Simulation summary

Q: What does r²SCAN give for monoclinic ordered MoS1.25Te0.75 (Pm, no. 6)?
A: The directionally averaged hole effective mass (harmonic mean) is 0.836 m_0.

Task: estimate the LDA result for orthorhombic InAl3Co2Mn2 (Fmmm, no. 69) (remark: doubtful).
Answer: electronic density of states near the Fermi level (within about 0.4 eV) 0.812 states/eV per atom, spin polarization near E_F -29.41 % and maximum spin magnetic moment on a single atom 2.314 Bohr magnetons